Formula & Case & Method & Remark & BE(Cu 2p3/2) relative to the Fermi edge with single-line experimental calibration [eV] & Cu 2p3/2 binding energy shift relative to the substrate peak [eV] \\
\hline
uncovered (111) face of copper & surface Cu atom (bonded to 9 Cu, and to Cl of the adsorbate; 0.2 Å above the adsorbate-free surface's top heavy atom; one of 2 alike) beside intact adsorbed ZnCl2, θ = 1.14 nm⁻² & PBEsol ΔSCF on r2SCAN+rVV10 geometries & its lab check passed, but had no case like this; at best metastable, as a reacted form is lower & 932.48 & -0.33 \\